Simulation summary

When the orthorhombic ZrGe (110) surface in Pnma (5.1 Å film) is calculated with r²SCAN, the DOS near E_F (about ±0.2 eV) is 0.600 states/eV per atom.
When cubic Ti3Pt in Pm-3n is calculated with r2SCAN+SOC, the DOS near E_F (about ±0.4 eV) is 1.161 states/eV per atom.
When the monoclinic RbLiZnO2 (100) surface in C2/m (14.3 Å film) is calculated with HSE03 (remark: doubtful: it includes the strain energy of another functional's geometry), the surface energy γ is 0.53 J m-2.
We ran r²SCAN on monoclinic Ta5Nb3Co8 in Cm and found that its mean interatomic distance between tantalum and its 7 nearest neighbouring atoms is 2.570 angstrom and its mean interatomic distance between niobium and its 7 nearest neighbouring atoms is 2.572 angstrom.